## freestanding Hf0.5Zr0.5O2 membrane with (-111) faces and 6 cation layers, derived from the monoclinic P21/c polymorph, Hf and Zr in alternate planes, with 2 H2O taken up on each face, doped with 2 Gd for Hf and 1 O vacancy per 44 Å² cell, dopants in the second cation layer at the face with the higher vacuum level before doping
PBEsol on r2SCAN+rVV10 geometries results
remark: not checked against measurements
dopant formation energy with bixbyite Gd2O3 as source and monoclinic HfO2 as sink: 0.411 eV per Gd

## polar orthorhombic HfO2 (Pca2_1), F_O-Sc_Hf pair, charge -1, spin 1/2, on the O site with 3 Hf at a mean 2.10 Å, about C1 symmetry, nucleus: Hf with 6 O at 2.06 to 2.34 Å and 1 F at 2.32 Å, with the most spin
DD-PBE0 on HSE06 geometries results
remark: this charge is never the stable one; the electron may be partly the host's own
spin density integrated over the atom's Voronoi cell: 0.235 electrons

## a-In–Ga–Zn–O with cation ratio In:Ga:Zn = 1:3:6, Zn atom (bonded to 4 O at 1.91 to 2.07 Å), defect-free, quenched sample 6
LAK on r2SCAN geometries results
remark: such values missed their lab check; a learned potential made the glass
C_Q(⁶⁷Zn): 31.0 MHz

## θ-Al2O3 (C2/m), Zn migration by the vacancy mechanism, path: the lowest for long-range travel along one line, on Al's site, paired with a vacancy of Al, charge -4
GGA-PBEsol results
remark: the pair may not be bound; a rival form or path lies close; not checked against measurements
ΔP_min, lowest principal value of the transition-state elastic dipole tensor less the orientational average of the ground-state one (P > 0 for expansion): 4.9 eV
intermediate principal component of the activation elastic dipole, saddle point minus orientation-averaged ground state (positive if it expands the crystal): 12.6 eV
maximum eigenvalue of the elastic dipole difference P_saddle − ⟨P_gs⟩, with ⟨ ⟩ the average over orientations (positive = expansive): 26.3 eV

## NiSi2, (597) surface, fluorite structure, unreconstructed, terrace ending in a whole Si-Ni-Si layer, vicinal to (111), lowest-energy edge termination in PBEsol at midway chemical potentials, whose least coordinated atom is Si with 5 neighbours, stoichiometric
GGA-PBEsol results
remark: not checked against measurements
electron work function: 4.77 eV

## ScF3(100) at its sixfold site, reaction Sc(PMe3)* + 3 F* → Sc vacancy + ScF3(PMe3)(g) at a top Sc atom (originally bonded to 6 F), 1.62 nm² cell
rev-vdW-DF2//r2SCAN+rVV10 results
remark: not checked against measurements; a state may be metastable; includes a rearrangement of the surface; the vacancy's form may be peculiar to r2SCAN+rVV10
E_des of the etch product: 4.15 eV

## a rearranged form of bare β-Si3N4(0001), after adsorbing 4.7 HF per nm², 1.50 nm² cell
r2SCAN+rVV10 results
remark: a rebuilt layer, which a real surface needn't reach
initial mean Bader charge of surface Si later bonded to 1 added F: 3.10 e
post-modification mean Bader charge of surface Si bound to 1 added F: 3.27 e
mean interatomic distance, prior to modification, along the Si–N back bonds that stay intact, for surface Si binding 1 added F: 1.726 Å
mean interatomic distance along intact Si–N back bonds in the modified surface, for surface Si binding 1 added F: 1.715 Å

## amorphous InGaZnO4 with 6.9 OH per nm², band of the Si-H stretch of SiH2 bonded to two O (2 modes per cell) at the reacting site after the step O-SiH2(NHtBu)* + H2O → O-SiH2(OH)* + tBuNH2 (earlier: SiH2(NHtBu)2 binds at O-H and loses NHtBu as tBuNH2), 1.2 nm² cell
rev-vdW-DF2 results
remark: such values missed their lab check in r2SCAN+rVV10; one small patch, and a learned potential made the glass; the product may have lower forms
harmonic freq. (intensity-weighted avg.): 2158 cm⁻¹

## α-quartz GeO2 (P3_121), point defect Mg_Ge, charge +2, spin 2, about C1 symmetry, nucleus: O with 2 Ge at 1.75 to 1.76 Å, 5.56 Å from the atom with the most spin
HSE results
remark: a lower, rearranged state exists; the ground state is unsure
¹⁷O HFC principal value A_ii (lowest in magnitude): -2.65 MHz
¹⁷O A-tensor eigenvalue of intermediate magnitude: -2.69 MHz
¹⁷O A-tensor eigenvalue of largest magnitude: -6.51 MHz
core spin-polarisation contribution to A_iso(¹⁷O): 0.93 MHz

## hexagonal Ti2AlC (P6_3/mmc), point defect K_Al
RPBE on r2SCAN geometries results
remark: not checked against measurements
heat of solution of potassium (references: bulk K and bulk Al): 4.38 eV

## cubic C (Fd-3m), S_C-H_i pair, charge 0, spin 1/2, about Cs symmetry, nucleus: C with 3 C at 1.47 to 1.55 Å and 1 S at 1.71 Å, 1.71 Å from the atom with the most spin, mean of 2 alike
HSE results
¹³C Fermi contact term a: 65.2 MHz
anisotropic ¹³C HFC A_aniso (A∥ = A_iso + 2A_aniso): 7.47 MHz
spin density integrated over the atom's Voronoi cell: 0.081 electrons
site-projected net spin of s character (PAW sphere): 0.009 electrons
integrated p spin density inside the atomic PAW sphere: 0.032 electrons

## MoF5(ads) → MoF4(ads) + F(ads) on MoSi2(112) (tetragonal, Si termination, Cl precoverage 6.5 nm⁻²), 1.24 nm² cell
r2SCAN+rVV10//rev-vdW-DF2 results
remark: the same calculation in rev-vdW-DF2 missed its lab check on clean surfaces' barriers; the surface itself rearranges; the layer rearranges into a higher form than its reference, and a lower one may exist; may include a further rebuilding of the surface; it binds differently on the clean surface
change in apparent activation energy relative to the clean surface, both measured from the gas phase: 2.05 eV

## cubic Co (Fm-3m), (354) surface, unreconstructed, vicinal to (111)
GGA-PBEsol results
remark: not checked against measurements
electron work function: 4.78 eV
measured: Co (fcc, Fm-3m): work function 5 eV

## AlN(0001) with a 3:4 ratio of adsorbed F to top-layer Al, Cl atom (bonded to Al) of intact adsorbed AlCl3, coverage 1.00 per nm²
HSE06 ΔSCF on r2SCAN+rVV10 geometries results
remark: not checked against measurements; the slab has an unscreened polarization field; partly dissociated, with a bond stretched by over 18%; at best metastable, as a reacted form is lower; a bond of the surface opens
E_B(Cl 2p3/2) − E_B(Cl 2p3/2, Cl bonded to Al in AlCl3 gas): -1.18 eV

## amorphous In-Ga-Zn oxide (In:Ga:Zn = 3:1:2), H atom (of a hydroxyl; nearest O at 0.972 and 1.93 Å; its O has Zn at 2.09 Å (which has 5 O), In at 2.21 Å (6 O), In at 2.39 Å (6 O)) at interstitial H (charge -1; as a hydroxyl; nearest metals In at 2.5 Å, In at 2.6 Å, Zn at 2.6 Å, Zn at 2.7 Å and Zn at 2.7 Å)
HSE06 on r2SCAN geometries results
remark: such values missed their lab check, which had only other elements; a learned potential made the glass; metals trap two of the electrons, and in HSE06 such forms are almost never as stable as charge +1; includes a lasting rearrangement of the glass
²H quadrupole coupling C_Q (eQV_zz/h): 0.277 MHz
asymmetry parameter of the nuclear quadrupole interaction: 0.06

## 4H-SiC (P6_3mc), F_C-Sc_Si pair, in its lowest form at each charge
DD-r2SCAN results
remark: not checked against measurements
trace of the relaxation volume tensor for q = +2, E_F at the VBM: 10.8 Å^3
Ω_rel for q = +2 with E_F at the conduction-band minimum: 11.8 Å^3
∂E^f/∂ε_biax, (001) plane, tensile ε > 0, q = +2, E_F = VBM: -393 meV/%
strain derivative of the defect formation energy for uniaxial stress along [100] (tensile strain positive), charge state +2, E_F at the VBM, minimum over defect orientations: -165 meV/%
formation energy change per unit tensile strain under [100] uniaxial stress, highest value over orientations, q = +2, E_F at the valence band maximum: -151 meV/%

## reaction Ti(CH3)2Cp2(g) + 18 SiH2Cl2(g) → TiSi2(s) + 16 SiCl2(g) + 12 CH4(g) + 4 HCl(g)
optB88-vdW//rev-vdW-DF2 results
remark: this method missed its lab check, putting depositions too far uphill
ΔE_elec of reaction: 12.62 eV
free energy of reaction, ΔG_r, at 200 °C and a partial pressure of 1 bar for each gas: 4.24 eV
free energy of reaction, ΔG_r, at 300 °C and a partial pressure of 1 bar for each gas: 2.30 eV
free energy of reaction, ΔG_r, at 400 °C and a partial pressure of 1 bar for each gas: 0.40 eV

## hydroxylated (101) face of α-cristobalite SiO2 with 4.9 OH nm⁻² present as single silanols, band of the Si-O stretch of O bonded to Si and Y (the lower in wavenumber of 2 such; one mode per cell) at the reacting site before the step Y-O-H* + HfCl4 → Y-O-HfCl3* + HCl (earlier: YCp3 binds at O-H and loses Cp as CpH, then H2O replaces the grafted group's Cp with OH, releasing CpH (twice)), 1.6 nm² cell
r2SCAN+rVV10 results
remark: not checked against measurements; one OH had gained or lost an atom beforehand, which the equation doesn't show; noisy force constants
infrared band strength per cell for out-of-plane polarisation: 0.6 km/mol

## Mo(110), with half a layer of O in threefold hollows (2×1), C atom (in C13H17HfO; bonded to H, 2 C and Hf; one of 8 alike) of reacted Hf(MeCp)2Me(OMe) (split into C13H17HfO (on Mo and O) and CH3 (on Mo)), coverage 0.55 per nm²
r2SCAN ΔSCF on r2SCAN+rVV10 geometries results
remark: its lab check passed, but had no case like this; other products may be lower
C 1s core-level binding energy relative to E_F (calibrated against one experimental peak): 284.56 eV

## a-In–Ga–Zn–O with cation ratio In:Ga:Zn = 1:4:1, In atom (bonded to 6 O; 3.93 Å from the defect) at an O vacancy (charge 0; the missing O was bonded to 2 Ga; nearest metals Ga at 1.7 Å, Ga at 1.7 Å, Zn at 2.7 Å, Ga at 2.9 Å and Zn at 3.1 Å)
r²SCAN results
remark: such values missed their lab check, which had only other elements; a learned potential made the glass
QCC C_Q for In-115: 105 MHz
asymmetry parameter of the nuclear quadrupole interaction: 0.71

## SiHCl2 on the Si-terminated IrSi(011) surface (axes b < a < c) with a precoverage of 7.6 Si per nm², 1.57 nm² cell
r2SCAN+rVV10//rev-vdW-DF2 results
remark: the same calculation in rev-vdW-DF2 missed its lab check on clean surfaces; a pose with a barely broken bond is lower; an adsorbed state may be short-lived
formation energy (gas-phase references: HCl, SiH4, H2): -2.67 eV
adsorption energy difference from the bare surface (positive if weaker): 0.95 eV

## bare Pt(111), O atom (bonded to 3 Pt of the surface) of reacted O3 (split into O2 (on Pt) and O (on Pt)), coverage 0.94 per nm²
RPBE ΔSCF on r2SCAN+rVV10 geometries results
remark: not checked against measurements; other products may be lower
O 1s XPS BE shift (ref. O bonded to O in O3 gas, adsorbate-free surface WF added): -6.01 eV

## Ge_1 on clean TiC(100)
rev-vdW-DF2 results
remark: the same calculation in r2SCAN+rVV10 missed its lab check on barriers
activation energy for adatom hopping along the easiest direction: 0.139 eV

## InN(10-10) clean surface, reaction GeH4(g) → GeH3* + H* (dissociative adsorption; GeH3 goes to the N atom and H to the In atom) at two top atoms that face each other across a trough (bare In and bare N), 1.61 nm² cell
rev-vdW-DF2//r2SCAN+rVV10 results
remark: not checked against measurements
pre-reaction adsorption energy, negative when bound: -0.37 eV
product energy referenced to the separated reactants: -1.28 eV